Simulation summary

Q: What does r2SCAN+SOC + Boltzmann transport with a constant mean free path give for Ba5Sn3 [I4/mcm] (r2SCAN structure) (remark: the same calculation in r2SCAN missed its lab check; its Fermi surface is small, so slight doping could change this greatly; so anisotropic that a polycrystal's value can lie far from the mean)?
A: The apparent carrier conc. n_Hall at 295 K (from magnitude of avg. R_H) is 0.261 ×10²² cm⁻³ and the Hall mobility at 295 K divided by the mean free path in nm is 1.31 cm²/(V s).

Q: What does DFT (PBEsol) give for the band of the symmetric Ti-O stretch of O bonded to three Ti (mixed with the motion of the slab's own bonds; the 3rd highest in wavenumber of 3 such; 2 modes per cell) on TiN(111), with a full layer of O in the places of the next N (0.9 nm² cell) (remark: such values missed their lab check in r2SCAN+rVV10; an idealized termination; less sure, as it couples to atoms that were held)?
A: The harmonic freq. (intensity-weighted avg.) is 304 1/cm.

Q: What does r2SCAN+rVV10 give for layered hexagonal (held flat) AlN with B on 8.33% of the cation sites (clamped to the wurtzite phase's (0001) plane at +2% biaxial strain, one quasi-random Al44B4N48 cell)?
A: The mean Bader charge on Al atoms is 2.52 e, the mean Bader charge on B atoms is 2.29 e and the mean Bader charge on N atoms is -2.50 e.

Q: What does detailed balance with unit sticking on rev-vdW-DF2 give for cyclopentadiene (C5H6) on the mixed Hf/N termination of HfN(100) (remark: this method missed its lab check on binding energies; the program warned about an electronic state)?
A: The desorption rate constant at 200 °C, log10(k/s⁻¹) is -0.3, the desorption rate constant at 300 °C, log10(k/s⁻¹) is 2.8 and the desorption rate constant at 400 °C, log10(k/s⁻¹) is 5.0.